Within DFT (PBE), a Bi_Sn center (site 2 of 2) in Si₂GeSn in P3m1, trigonal (1 in every 8 substituted) is found to have a substitution energy of 0.85 eV. Within DFT (PBE), a Zn_Cu center (site 3 of 3) in eta2-AlCu (1 in every 15 substituted) (remark: doubtful: it includes the strain energy of another functional's geometry) is found to have a substitution energy of 0.65 eV. Within DFT-LDA, Si substituting for In in wurtzite InP in P63mc (1 in 18) (remark: doubtful) is found to have a substitution energy of 0.80 eV. A Cu_Pd center in LiPd₂Sn in Fm3̄m, cubic (1 in every 16 substituted) was studied in DFT (PBEsol), where its substitution energy equals 1.01 eV. Hf substituting for Y in La3YAs4 in I4/mmm (1 in 4) was studied in MACE-MPA-0 (machine-learned potential), where its substitution energy equals 1.45 eV. A Li_Na center in NaCuO₂ (sodium cuprate(III)) in C2/m, monoclinic (1 in every 12 substituted) was studied in PET-OMAD-S (machine-learned potential), where its substitution energy equals -0.28 eV. Within DFT (PBEsol), Mo substituting for V in CoV2O6 in C2/m (1 in 6) is found to have a substitution energy of 1.42 eV. A P_O center (site 5 of 6) in Mg₂CdZn₃O₆ in P3m1, trigonal (1 in every 18 substituted) was studied in DFT (PBE), where its substitution energy equals 4.19 eV. Within PET-OMat-S (machine-learned potential), a Si_Al center in TiTaAlC in P3̄m1, trigonal (1 in every 8 substituted) is found to have a substitution energy of -0.06 eV. A Sb_Te center (next to 3 W) in NbWSe₃Te in Pm, monoclinic (1 in every 4 substituted) was studied in rev-vdW-DF2 (remark: doubtful: it includes the strain energy of another functional's geometry), where its substitution energy equals 1.44 eV. Within PET-OMat-S (machine-learned potential), As substituting for Te in WTiS2Te2 in P-6m2 (1 in 8) (remark: doubtful: it includes the strain energy of another functional's geometry) is found to have a substitution energy of 0.33 eV. Within PET-OMAD-S (machine-learned potential), a Hf_Sc center in ScTaO₄ (scandium orthotantalate) in Pnc2, orthorhombic (1 in every 4 substituted) is found to have a substitution energy of 0.41 eV. A Cu_Pb center (next to 5 S and 1 Te) in Pb₇S₅Te₂ in P1̄, triclinic (1 in every 14 substituted) was studied in DFT (PBE) (remark: doubtful: it includes the strain energy of another functional's geometry), where its substitution energy equals 1.60 eV. Within DFT-LDA, a Cl_C center (next to 5 Ti and 1 Zr) in TiZrCN in P4mm, tetragonal (1 in every 8 substituted) (remark: doubtful: it includes the strain energy of another functional's geometry) is found to have a substitution energy of 0.18 eV. Ti substituting for V in Li2CuVS4 in P-42m (1 in 4) was studied in DFT (PBEsol), where its substitution energy equals 0.02 eV. Within MACE-MPA-0+D3(BJ) (machine-learned potential), O substituting for Cl in Ba2F2BrCl in P4mm (1 in 4) is found to have a substitution energy of 2.43 eV. Lu substituting for Y in Be2YTaSi2 in P-3m1 (1 in 4) was studied in DFT (PBEsol), where its substitution energy equals 0.16 eV. A Ru_Ir center in double perovskite Ba₂CaIrO₆ (1 in every 4 substituted) was studied in DFT (PBE) (remark: not the ground state; doubtful), where its substitution energy equals -0.67 eV. Within SevenNet-0 (machine-learned potential), F substituting for O in wurtzite ZnO in P63mc (1 in 18) is found to have a substitution energy of -0.05 eV. Within r2SCAN+rVV10, Sc substituting for Hf in HfSnS4 in P3m1 (1 in 4) (remark: doubtful: it includes the strain energy of another functional's geometry) is found to have a substitution energy of 0.85 eV. A P_S center (site 2 of 3) in Sn₄S₇Se in R3m, rhombohedral (1 in every 14 substituted) was studied in DFT-LDA, where its substitution energy equals 2.24 eV. Within DFT-LDA, a Sn_As center in InGaAsSb in R3m, rhombohedral (at a (0001) biaxial strain of +1.5% (ordered structure's axes), site fraction 1/7) is found to have a substitution energy of 0.33 eV. Cl substituting for O in Ge2CO2 in I-4m2 (under -0.5% of biaxial strain in the (001) plane (on the ordered crystal's own axes), 1 in 10) was studied in PBE+D3(BJ), where its substitution energy equals 2.54 eV. Within DFT (PBE), S substituting for P in Al5PAs4 in R3m (1 in 4) is found to have a substitution energy of 0.44 eV. A Sb_W center in NbWSe₄ in P6̄m2, hexagonal (1 in every 4 substituted) was studied in DFT (PBE) (remark: doubtful: it includes the strain energy of another functional's geometry), where its substitution energy equals 3.57 eV. Within rev-vdW-DF2, a Cl_Te center in 2H-molybdenum(IV) telluride in P6₃/mmc, hexagonal (1 in every 16 substituted) is found to have a substitution energy of -0.15 eV. Within PET-MAD-S 1.6 (machine-learned potential), a S_Br center in RuBr₃ (ruthenium tribromide) in P6₃/mcm, hexagonal (1 in every 18 substituted) (remark: doubtful: it includes the strain energy of another functional's geometry) is found to have a substitution energy of 0.43 eV. A Hf_W center in bcc wolfram (1 in every 32 substituted) was studied in MACE-MPA-0 (machine-learned potential), where its substitution energy equals -0.09 eV. A C_N center (site 6 of 8) in GeSi₅N₈ in Pm, monoclinic (1 in every 16 substituted) was studied in DFT-LDA (remark: doubtful: it includes the strain energy of another functional's geometry), where its substitution energy equals 4.34 eV. Within DFT (PBEsol), a Sb_N center in Ga₄PN₃ in P4̄3m, cubic (1 in every 12 substituted) (remark: doubtful: it includes the strain energy of another functional's geometry) is found to have a substitution energy of 2.08 eV. Within PET-OMat-S (machine-learned potential), a Hf_Ti center in B1 titanium(IV) carbide (1 in every 16 substituted) is found to have a substitution energy of 0.14 eV. Within rSCAN, a Sn_Al center (next to 3 As and 1 P) in Al₂PAs in P3m1, trigonal (1 in every 18 substituted) (remark: doubtful: it includes the strain energy of another functional's geometry) is found to have a substitution energy of 2.31 eV.